Calculations on CsCl-type PdAl(110) surface (6.5 Å thick layer) with GGA-PBEsol (remark: doubtful: it includes the strain energy of another functional's geometry) yield a surface energy per unit area of 1.5 J/m².

With HSE, we obtain for Sn2SbCl(11-20) surface (space group R-3m) (4.5 Å thick layer) a theoretical E_g (direct) of 1.088 eV.

Calculations on a (11-20) film of Ca2N (about 9 Å thick, with Sr for the outermost Ca) with GGA-PBE yield a work function of 2.3 eV.

With PBE0, we obtain for scheelite SrWO4 (space group I4_1/a) a theoretical largest E_g near the Fermi energy of 6.794 eV and a theoretical highest occupied to lowest unoccupied eigenvalue gap of 6.794 eV.

With GGA-PBEsol, we obtain for Pd substituting for Ni (next to 10 Al and 2 Ni) in Ni3Al4 (space group C2/m) (8.33% Pd) an electronic density of states near the Fermi level (within about 0.4 eV) of 0.262 states/eV per atom.

With HSE06@PBE, we obtain for AlBN2 (space group P3m1) a theoretical electronic band gap of 5.5 eV.

When undoped Si3N4 (amorphous) is measured, the band gap is 5.0 eV (stoichiometric). Calculations on In incorporated on the Si sublattice in willemite-II Si3N4 (8.33% In substitution) with LDA yield a theoretical largest E_g near the Fermi energy of 3.626 eV and a theoretical highest occupied to lowest unoccupied eigenvalue gap of 0.000 eV.

Calculations on SnTe2 (space group I4_1/amd) with r²SCAN yield an a of 8.299 Å and a cell parameter along the c axis of 11.74 Å.

With GGA-PBEsol, we obtain for Mn3CoB4 (space group Pm) a mean Co–neighbor distance (7 nearest neighbors) of 2.120 Å and a mean Mn–neighbor distance (7 nearest neighbors) of 2.143 Å.

Calculations on Li4NCl(11-20) surface (space group R-3m) (7.2 Å thick layer) with revPBE yield a surface energy per unit area of 0.5 J/m².

Calculations on neutral H at an interstitial site in C (space group Fmmm) (24 atoms/cell) with rev-vdW-DF2 yield a displacement d_max of the most displaced host atom of 0.272 Å.

Calculations on SnSSe (space group Cm) with PBE+D3(BJ) yield a formation energy per atom of -0.4 eV atom⁻¹.

With r²SCAN, we obtain for V2CSi(11-20) surface (space group R-3m) (8.6 Å thick layer) a work function of 4.1 eV.

Calculations on Mg2CdO3(110) surface (space group I4/mmm) (4.4 Å thick layer) with PBE0@PBE yield an electron affinity of 2.6 eV.

With GFN1-xTB (tight binding), we obtain for MoNbSe4 (space group P-6m2) (remark: doubtful: it relaxed to a cell whose proportions differ from the given one's by over 8%) an electronic density of states near the Fermi level (within about 0.4 eV) of 0.551 states/eV per atom.

Calculations on ordered In0.5Ga0.5Sb0.75P0.25 (space group Fmm2) with PET-MAD-S 1.6 (machine-learned potential) yield a formation energy per atom of -0.2 eV atom⁻¹.

Calculations on a neutral K vacancy in ThCr2Si2-type KNi2Se2 (25-atom host supercell, chemical potentials taken from the elemental phases) with GGA-PBE yield a formation enthalpy of 1.5 eV.

With GGA-PBEsol, we obtain for HfTiSi4 (space group Amm2) an a of 3.597 Å, a b-axis length of 3.583 Å, a cell parameter along the c axis of 13.90 Å, a calculated density of 6.281 g/cm^3, an average distance from each atom to its closest neighbor of 2.520 Å and a separation of the closest pair of atoms of 2.401 Å.

With PBEsol+D3(BJ), we obtain for neutral H at an interstitial site in ordered Ge0.5Si0.5O2 (space group Cmmm) (24-atom host supercell, chemical potentials taken from the elemental phases) (remark: doubtful: it includes the strain energy of another functional's geometry) a formation enthalpy of 2.4 eV.

With GGA-PBEsol, we obtain for the (010) surface of Ga3AlN4 (space group Cm) (6.3 Å film) an electron affinity of 3.9 eV.

Calculations on CoIr (space group P4/mmm) with r²SCAN yield a magnetic moment per atom of 0.9 μ_B/atom.

Calculations on BiRuO3 (space group R3c) with GGA-PBEsol yield an a of 5.735 Å and a cell parameter along the c axis of 12.41 Å.

With SevenNet-0 (machine-learned potential), we obtain for a neutral Li antisite on the Cd site in LiAg2Cd (space group Fm-3m) (32-atom host supercell, chemical potentials taken from the elemental phases) a formation enthalpy of -0.1 eV.

With SCAN, we obtain for a neutral O vacancy (next to 1 Hf and 2 Sn) in HfSnO4 (space group Cmmm) (24-atom host supercell, chemical potentials taken from the elemental phases) (remark: doubtful: it includes the strain energy of another functional's geometry) a formation enthalpy of 4.9 eV.

Calculations on ordered Hf0.5Zr0.5N(100) surface (space group Pmmn) (6.3 Å thick layer) with GGA-PBE (remark: doubtful: it includes the strain energy of another functional's geometry) yield a surface energy per unit area of 2.5 J/m².

Calculations on Y2Sc2InN5(110) surface (space group I4/mmm) (9.5 Å thick layer) with LDA yield an electron affinity of 3.1 eV.

Calculations on AuFeSe2 (space group R3m) with GGA-PBE yield a formation energy per atom of 0.0 eV atom⁻¹.

Calculations on a neutral Si vacancy (site 1 of 2) in HfMoSi2C4 (space group P3m1) (32 atoms/cell) with LAK yield an electronic density of states near the Fermi level (within about 0.4 eV) of 0.297 states/eV per atom.

As measured, WSi2 (I4/mmm) has a formation enthalpy of -91.8 kJ/mol. Calculations on hexagonal WSi2 (space group P6422) with SevenNet-0 (machine-learned potential) yield a formation energy per atom of -0.4 eV atom⁻¹.

Calculations on ordered NiGe0.5Si0.5(110) surface (space group Pmm2) (11.4 Å thick layer) with GGA-PBEsol (remark: doubtful: it includes the strain energy of another functional's geometry) yield a surface energy per unit area of 1.1 J/m².

Calculations on a two-dimensional (2D) nanosheet of MoSeTe (space group R3m) (1L) with PET-OMAD-S+D3(BJ) (machine-learned potential) yield a formation energy per atom of -0.3 eV atom⁻¹.

With PET-MAD-S 1.6 (machine-learned potential), we obtain for WGeSi (space group P4/nmm) (remark: without LO-TO splitting) a highest phonon wavenumber at q = 0 (without LO–TO splitting) of 403 cm^-1.